DFT results

compound  case  theory  t(E_pot,max) [fs]  PKA displacement at the potential energy maximum [Å]  shortest O-O interatomic distance in the supercell during the trajectory [Å]  shortest O-Si interatomic distance in the supercell during the trajectory [Å]  shortest Si-Si interatomic distance in the supercell during the trajectory [Å]
silicon(IV) oxide  recoil event initiated on the oxygen sublattice, α-quartz type, 2-fold Si coordination, 180 atoms per supercell, 0 K, a single 35.7 eV knock-on event about 3° off [10-10], at 28° to the vector to a bonded atom, aimed 0.8 Å wide of the Si atom 1.4 Å downrange  r2SCAN molecular dynamics  43.4  3.36  1.61  1.12  2.38